{"compound": "InAlP2 in the P-4m2 structure with 12.5% Cd occupancy of the Al sublattice (1.4×10²¹ cm⁻³)", "system": "ordered alloy, periodic array of neutral dopants, at the undoped r2SCAN lattice, no spin-orbit coupling", "method": "HSE06 on r²SCAN geometries", "remark": "not checked against measurements; the band is ill-defined at some k-points", "Bloch character of the unfolded band at the Fermi energy [%]": 67, "proportion of the band's wavefunction weight on Cd sites at E = EF [%]": 5.3, "fraction of the band on the replaced host atom prior to doping, at the Fermi surface [%]": 0.7}
{"compound": "GaSb (F-43m) with Se on 3.12% of the Sb sites (5.5×10²⁰ cm⁻³)", "system": "periodic array of neutral dopants, at the undoped r2SCAN+rVV10 lattice, no spin-orbit coupling", "method": "LAK on r²SCAN geometries", "remark": "not checked against measurements", "Bloch character of the unfolded band at the Fermi energy [%]": 57, "proportion of the band's wavefunction weight on Se sites at E = EF [%]": 6.0, "fraction of the band on the replaced host atom prior to doping, at the Fermi surface [%]": 1.6}